Simulation summary

ordered Sr₀.₅Ca₀.₅Mg₂Bi₂ in P2/m by SevenNet-l3i5 (machine-learned potential) -> lowest optical phonon frequency at Γ (imaginary shown as negative) 34.76 cm-1
ordered In₀.₅Ga₀.₅S₀.₂₅Se₀.₇₅ in P3m1 by PET-OMat-S+D3(BJ) (machine-learned potential) -> lowest optical phonon frequency at Γ (imaginary shown as negative) 19.42 cm-1